At the r2SCAN+rVV10 level, the band of the O-H stretch of OH bonded to Hf (the 2nd highest in wavenumber of 3 such; one mode per cell) at the reacting site before the step Hf-O-H* + GaMe3 → Hf-O-GaMe2* + CH4 (earlier: HfCl4 binds at O-H and loses Cl as HCl, then H2O replaces the grafted group's Cl with OH, releasing HCl (three times)) on hydroxylated α-cristobalite SiO2(101) (single silanols, 4.9 OH/nm²) (1.6 nm² cell) (remark: not checked against measurements) shows an infrared intensity per cell for polarization perpendicular to the surface of 0.3 km/mol.